Calculated properties

formula	case	method	remark	result
aqueous-phase HF plus H3O⁺ step cleaving the Ge-Ge bond of Ge(GeH3)2(OH)-GeH3 (cluster representation of germanium)	3 further explicit waters, etchant at 1 mol/L, its parts already together, associative path	PBE0-D3(BJ)/SMD//B3LYP-D4	this method missed its lab check; a structure keeps a stray imaginary mode	Gibbs energy of the first transition state relative to the separated reactants (Ge-F forms and H transfer, 25 °C) 23.9 kJ/mol
the aqueous cleavage of the Si-O bond of Si(OH)3-OSiH3 (a cluster model of SiO2) by H3PO4	2 further explicit waters, etchant at 1 mol/L, associative path	ωB97M-V/SMD//B3LYP-D4	this method missed its lab check; a structure keeps a stray imaginary mode	Gibbs energy of the first transition state relative to the separated reactants (Si-O forms, 25 °C) 43.1 kJ/mol; Gibbs energy of the second intermediate relative to the separated reactants (adduct, 25 °C) 57.5 kJ/mol
the aqueous cleavage of the Si-O bond of SiF3-OSi(OH)3 (a cluster model of SiO2) by H3PO4	6 further explicit waters, etchant at 1 mol/L, associative path	LC-ωPBE-D3(BJ)/SMD//B3LYP-D4	this method missed its lab check; no saddle was found, so a constrained structure stands in for it	Gibbs energy of the first transition state relative to the separated reactants (Si-O forms, 25 °C) 26.9 kJ/mol
the aqueous cleavage of the Ge-Ge bond of GeH(OH)2-GeH3 (a cluster model of germanium) by water (helped by NH3)	3 further explicit waters, etchant at 1 mol/L, associative path	r2SCAN-D4/SMD//B3LYP-D4	this method missed its lab check; in ωB97M-V/SMD it lies below a neighboring minimum, so is no barrier from that side	Gibbs energy of the first transition state relative to the separated reactants (Ge-O forms and H transfer, 25 °C) 43.9 kJ/mol
aqueous GaCl2(H2O)-AsH2 + OH⁻ reaction (Ga–As cleavage, GaAs cluster model)	3 further explicit waters, etchant at 1 mol/L, hydrolysis	PBE0-D3(BJ)/SMD//B3LYP-D4	this method missed its lab check; includes the metal's uptake of water; the metal may hold too few waters	Gibbs energy of the first transition state relative to the separated reactants (Ga-O forms and Ga-As breaks, 25 °C) 45.0 kJ/mol; Gibbs energy of the intermediate relative to the separated reactants (with the bond broken and no new group other than water on the metal, 25 °C) 24.7 kJ/mol
wet-etch reaction in which aqueous F⁻ breaks the Si-Si bond of silicon modeled as a SiH(SiH3)2-SiH3 cluster	6 further explicit waters, etchant at 1 mol/L, direct path with no adduct	ωB97M-V/C-PCM//B3LYP-D4	this method missed its lab check; no saddle was found, so a constrained structure stands in for it	Gibbs energy of the first transition state relative to the separated reactants (Si-F forms and Si-Si breaks, 25 °C) 112.4 kJ/mol
the aqueous cleavage of the Si-O bond of Si(OSiH3)F2-OSiH3 (a cluster model of SiO2) by OH⁻	2 further explicit waters, etchant at 1 mol/L, associative path	LC-ωPBE-D3(BJ)/SMD//B3LYP-D4	this method missed its lab check	Gibbs energy of the first transition state relative to the separated reactants (Si-O forms and H transfer, 25 °C) 29.8 kJ/mol; Gibbs energy of the intermediate relative to the separated reactants (adduct, 25 °C) -58.4 kJ/mol; Gibbs energy of the second transition state relative to the separated reactants (Si-O breaks, 25 °C) 4.4 kJ/mol; Gibbs energy of the product complex relative to the separated reactants (25 °C) -53.1 kJ/mol
bond-cleaving attack of HF, accompanied by H3PO4, on the Si–N bond of the Si3N4 cluster model Si(NH2)F2-NHSiH3 in water	3 further explicit waters, etchant at 1 mol/L, its parts already together, associative path	LC-ωPBE-D3(BJ)/SMD//B3LYP-D4	this method missed its lab check; no saddle was found, so a constrained structure stands in for it	Gibbs energy of the first transition state relative to the separated reactants (Si-O forms and H transfer, 25 °C) 41.5 kJ/mol
hydrolysis of the Si–O bond of Si(OH)3-OH in aqueous solution	4 further explicit waters, in pure water, associative path	LC-ωPBE-D3(BJ)/SMD//B3LYP-D4	this method missed its lab check; in ωB97M-V/SMD it lies below a neighboring minimum, so is no barrier from that side	Gibbs energy of the first transition state relative to the separated reactants (Si-O forms and H transfer, 25 °C) 77.3 kJ/mol; Gibbs energy of the second transition state relative to the separated reactants (2 H transfers, 25 °C) 85.4 kJ/mol
Si-O bond breaking by acid hydrolysis (H3O⁺, aqueous) in the Si(OSiH3)F2-OSiH3 cluster model of SiO2	no further explicit waters, etchant at 1 mol/L, associative path	r2SCAN-D4/SMD//B3LYP-D4	this method missed its lab check; with so few waters the separated reactants lie too high, so the etchant seems too reactive	Gibbs energy of the first transition state relative to the separated reactants (Si-O forms and H transfer, 25 °C) 105.9 kJ/mol; Gibbs energy of the intermediate relative to the separated reactants (adduct, 25 °C) 71.3 kJ/mol; Gibbs energy of the second transition state relative to the separated reactants (Si-O breaks and H transfer, 25 °C) 99.1 kJ/mol; Gibbs energy of the product complex relative to the separated reactants (25 °C) 49.1 kJ/mol
H2SO5 oxidation of the Ge–Ge linkage of Ge(GeH3)(OH)2-GeH3 (a molecular model of germanium) in water	3 further explicit waters, etchant at 1 mol/L, its parts already together, multistep oxidation	LC-ωPBE-D3(BJ)/SMD//B3LYP-D4	this method missed its lab check; no saddle was found, so a constrained structure stands in for it	Gibbs energy of the first transition state relative to the separated reactants (Ge-O forms and H transfer, 25 °C) 54.7 kJ/mol
aqueous cleavage of the Ge-Ge bond of Ge(OGeH3)2(GeH3)-GeH3 (a cluster model of germanium under its native oxide) by water	3 further explicit waters, in pure water, associative path	LC-ωPBE-D3(BJ)/SMD//B3LYP-D4	this method missed its lab check; in ωB97M-V/SMD it lies below a neighboring minimum, so is no barrier from that side	Gibbs energy of the first transition state relative to the separated reactants (Ge-O forms and 2 H transfers, 25 °C) 99.8 kJ/mol; Gibbs energy of the third transition state relative to the separated reactants (H transfer, 25 °C) 122.8 kJ/mol
aqueous-phase acidic Si–Br hydrolysis with H3O⁺ in a Si(SiH3)3–Br cluster representing silicon after halogen etching	1 further explicit water, etchant at 1 mol/L, associative path	ωB97M-V/SMD//B3LYP-D4	this method missed its lab check; no saddle was found, so a constrained structure stands in for it; with so few waters the separated reactants lie too high, so the etchant seems too reactive	Gibbs energy of the first transition state relative to the separated reactants (Si-O forms, 25 °C) 82.5 kJ/mol; Gibbs energy of the second transition state relative to the separated reactants (Si-Br breaks, 25 °C) 116.0 kJ/mol
aqueous Si(OH)F2-GeH3 + HF2⁻ reaction (Si–Ge cleavage, SiGe cluster model)	3 further explicit waters, etchant at 1 mol/L, associative path	PBE0-D3(BJ)/SMD//B3LYP-D4	this method missed its lab check	Gibbs energy of the first transition state relative to the separated reactants (Si-F forms, 25 °C) 21.7 kJ/mol; Gibbs energy of the first intermediate relative to the separated reactants (adduct, 25 °C) 1.8 kJ/mol; Gibbs energy of the second transition state relative to the separated reactants (Si-F forms and 4 H transfers, 25 °C) 41.8 kJ/mol; Gibbs energy of the second intermediate relative to the separated reactants (adduct, 25 °C) -3.8 kJ/mol; Gibbs energy of the third transition state relative to the separated reactants (Si-Ge breaks, 25 °C) 37.8 kJ/mol; Gibbs energy of the third intermediate relative to the separated reactants (with the bond broken and a new group on the center, 25 °C) 14.0 kJ/mol
F⁻-induced Si–Ge bond scission in the SiGe model cluster SiF3-Ge(GeH3)3 in water	3 further explicit waters, etchant at 1 mol/L, associative path	r2SCAN-D4/SMD//B3LYP-D4	this method missed its lab check; no saddle was found, so a constrained structure stands in for it	Gibbs energy of the first transition state relative to the separated reactants (Si-F forms, 25 °C) 30.5 kJ/mol
Ge wet-etch step modeled by Ge-Ge cleavage of the GeH2(GeH3)-GeH3 cluster with F⁻(aq)	4 further explicit waters, etchant at 1 mol/L, direct path with no adduct	PBE0-D3(BJ)/SMD//B3LYP-D4	this method missed its lab check; no saddle was found, so a constrained structure stands in for it	Gibbs energy of the first transition state relative to the separated reactants (Ge-F forms and Ge-Ge breaks, 25 °C) 145.9 kJ/mol; Gibbs energy of the second transition state relative to the separated reactants (Ge-O forms, 25 °C) 144.5 kJ/mol
aqueous-phase scission of the silicon–oxygen bond in SiH2(GeH3)-OH (a molecular model for SiGe) by HF	3 further explicit waters, etchant at 1 mol/L, associative path	r2SCAN-D4/SMD//B3LYP-D4	this method missed its lab check; in ωB97M-V/SMD it lies below a neighboring minimum, so is no barrier from that side	Gibbs energy of the first transition state relative to the separated reactants (Si-F forms and 2 H transfers, 25 °C) 47.1 kJ/mol; Gibbs energy of the second transition state relative to the separated reactants (2 H transfers, 25 °C) 42.1 kJ/mol
HF2⁻(aq) cleavage of the Si-C linkage of SiF3-CH=CH2, a cluster representing a low-k film as made or after plasma	3 further explicit waters, etchant at 1 mol/L, associative path	PBE0-D3(BJ)/SMD//B3LYP-D4	this method missed its lab check; no saddle was found, so a constrained structure stands in for it	Gibbs energy of the first transition state relative to the separated reactants (Si-F forms, 25 °C) 33.1 kJ/mol
reaction of H3PO4 in water that breaks the Si-O bond of Si(OH)3-OSi(CH3)3 (cluster model of a silylated oxide or low-k film)	3 further explicit waters, etchant at 1 mol/L, associative path	LC-ωPBE-D3(BJ)/SMD//B3LYP-D4	this method missed its lab check; in ωB97M-V/SMD it lies below a neighboring minimum, so is no barrier from that side	Gibbs energy of the first transition state relative to the separated reactants (Si-O forms, 25 °C) 64.8 kJ/mol; Gibbs energy of the fifth transition state relative to the separated reactants (Si-O breaks, 25 °C) 72.2 kJ/mol
aqueous etching of the Si-P bond in a SiF3-PH2 cluster modelling P-doped silicon by anionic OH⁻	3 further explicit waters, etchant at 1 mol/L, associative path	DLPNO-CCSD(T)/CBS//B3LYP-D4 plus ωB97M-V/SMD solvation	this method missed its lab check; no saddle was found, so a constrained structure stands in for it	Gibbs energy of the first transition state relative to the separated reactants (Si-O forms and H transfer, 25 °C) 38.4 kJ/mol
aqueous cleavage of the Si-C bond of SiF3-CH2SiH3 (a cluster model of SiC or SiCO) by OH⁻ with N(CH3)4⁺	3 further explicit waters, etchant at 1 mol/L, its parts already together, associative path	r2SCAN-D4/SMD//B3LYP-D4	this method missed its lab check; no saddle was found, so a constrained structure stands in for it	Gibbs energy of the first transition state relative to the separated reactants (Si-O forms and H transfer, 25 °C) 32.3 kJ/mol
the aqueous oxidation of the Si-H bond of SiH2(OH)-H by H2O2	3 further explicit waters, etchant at 1 mol/L, multistep oxidation	PBE0-D3(BJ)/SMD//B3LYP-D4	this method missed its lab check; in ωB97M-V/SMD it lies below a neighboring minimum, so is no barrier from that side	Gibbs energy of the first transition state relative to the separated reactants (Si-O forms and 2 H transfers, 25 °C) 67.3 kJ/mol
scission of the In-O linkage in In(OH)2(H2O)-OZn(OH)(H2O)2, a cluster model for an oxide containing In, Ga, Zn or Sn such as IGZO or ITO, by H3PO4 in water	3 further explicit waters, etchant at 1 mol/L, a path on which the metal first binds the new group	PBE0-D3(BJ)/SMD//B3LYP-D4	this method missed its lab check; includes the metal's uptake of water; the metal may hold too few waters; forms with a further bridge, which can be much lower, were left out	Gibbs energy of the first transition state relative to the separated reactants (In-O forms, 25 °C) -41.4 kJ/mol; Gibbs energy of the intermediate relative to the separated reactants (with the bond whole and a new group other than water on the metal, 25 °C) -76.4 kJ/mol; Gibbs energy of the second transition state relative to the separated reactants (In-O breaks and H transfer, 25 °C) -47.7 kJ/mol
aqueous oxidation of the Si-As bond of SiH2(OH)-AsH2 (a cluster model of arsenic-doped silicon) by H2O2 with HCl	3 further explicit waters, etchant at 1 mol/L, its parts already together, multistep oxidation	r2SCAN-D4/SMD//B3LYP-D4	this method missed its lab check; no saddle was found, so a constrained structure stands in for it	Gibbs energy of the first transition state relative to the separated reactants (Si-O forms, 25 °C) 52.5 kJ/mol
aqueous cleavage of the Si-O bond of Si(CH2CH2CF3)(OH)2-OSiH3 (a cluster model of a low-k film or a silane's monolayer) by water (helped by H3PO4)	3 further explicit waters, etchant at 1 mol/L, associative path	ωB97M-V/SMD//B3LYP-D4	this method missed its lab check; in ωB97M-V/SMD it lies below a neighboring minimum, so is no barrier from that side	Gibbs energy of the first transition state relative to the separated reactants (Si-O forms, 25 °C) 73.3 kJ/mol; Gibbs energy of the second transition state relative to the separated reactants (H transfer, 25 °C) 91.0 kJ/mol
aqueous oxidation of the Ge-Ge bond of Ge(OGeH3)2(GeH3)-GeH3 (a cluster model of germanium under its native oxide) by HO2⁻	3 further explicit waters, etchant at 1 mol/L, multistep oxidation	PBE0-D3(BJ)/SMD//B3LYP-D4	this method missed its lab check; the vibrations don't confirm a saddle	Gibbs energy of the first transition state relative to the separated reactants (Ge-O forms, 25 °C) 36.6 kJ/mol
the aqueous cleavage of the Si-O bond of SiH2(OSiH3)-OSiH3 (a cluster model of hydrogen silsesquioxane) by F⁻	3 further explicit waters, etchant at 1 mol/L, associative path	LC-ωPBE-D3(BJ)/SMD//B3LYP-D4	this method missed its lab check; no saddle was found, so a constrained structure stands in for it	Gibbs energy of the first transition state relative to the separated reactants (Si-F forms, 25 °C) 53.5 kJ/mol; Gibbs energy of the second transition state relative to the separated reactants (Si-O breaks, 25 °C) 74.5 kJ/mol
aqueous-phase hydrolytic cleavage of the Si–H bond of Si(OH)3-H with H3O⁺ as the acid	3 further explicit waters, etchant at 1 mol/L, associative path	DLPNO-CCSD(T)/CBS//B3LYP-D4 plus ωB97M-V/SMD solvation	this method missed its lab check; in ωB97M-V/SMD it lies below a neighboring minimum, so is no barrier from that side; probably too high, as the hydronium must stay beside the bond	Gibbs energy of the first transition state relative to the separated reactants (Si-O forms and H transfer, 25 °C) 65.2 kJ/mol
the aqueous cleavage of the Si-N bond of Si(NH2)3-NHBH2 (a cluster model of SiBN) by HF2⁻	3 further explicit waters, etchant at 1 mol/L, associative path	ωB97M-V/SMD//B3LYP-D4	this method missed its lab check	Gibbs energy of the first transition state relative to the separated reactants (Si-F forms and H transfer, 25 °C) 52.3 kJ/mol; Gibbs energy of the intermediate relative to the separated reactants (adduct, 25 °C) 47.0 kJ/mol; Gibbs energy of the second transition state relative to the separated reactants (Si-N breaks and H transfer, 25 °C) 60.2 kJ/mol
attack of two HF molecules in water that cleaves the Si–N bond of Si(CH3)(NH2)2-NHSiH3 (a molecular model of SiCN)	3 further explicit waters, etchant at 1 mol/L, its parts already together, associative path	PBE0-D3(BJ)/SMD//B3LYP-D4	this method missed its lab check; in ωB97M-V/SMD it lies below a neighboring minimum, so is no barrier from that side	Gibbs energy of the first transition state relative to the separated reactants (Si-F forms, 25 °C) 5.2 kJ/mol; Gibbs energy of the second transition state relative to the separated reactants (2 H transfers, 25 °C) -39.5 kJ/mol
cleavage of the SiF2-Si backbond by NH2O⁻ in water on an edge of the H-capped Si10 cage model of Si(100)	3 further explicit waters, etchant at 1 mol/L, associative path	r2SCAN-D4/SMD//B3LYP-D4	this method missed its lab check; no saddle was found, so a constrained structure stands in for it	Gibbs energy of the first transition state relative to the separated reactants (Si-O forms, 25 °C) 26.8 kJ/mol; Gibbs energy of the fourth transition state relative to the separated reactants (Si-Si breaks, 25 °C) -30.4 kJ/mol
splitting of the silicon–oxygen bond in Si(OH)F2-OH by the joint action of HF and the H3O⁺ cation in water	3 further explicit waters, etchant at 1 mol/L, its parts already together, associative path	r2SCAN-D4/SMD//B3LYP-D4	this method missed its lab check	Gibbs energy of the first transition state relative to the separated reactants (Si-F forms and H transfer, 25 °C) 43.0 kJ/mol; Gibbs energy of the first intermediate relative to the separated reactants (adduct, 25 °C) 18.3 kJ/mol; Gibbs energy of the second intermediate relative to the separated reactants (adduct, 25 °C) 7.7 kJ/mol